Sc2CuBe (space group Fm-3m) | r²SCAN | heat of formation: -0.1 eV/atom
Tl2HgGeTe4 (space group I-42m) | HSE06 | calculated minimum direct energy gap: 0.69 eV